Calculated properties

Calculations on Ni on C's site in C [Fd-3m] (net spin 0 μB at charge +2 and 1 μB at charge +1) with DFT (r2SCAN) (remark: such energies were too low in their lab check) yield a vertical transition energy for radiative electron capture, initial charge state +2 of 4.12 eV and a vertical absorption energy for exciting a valence band electron to the defect at charge +2 of 0.23 eV.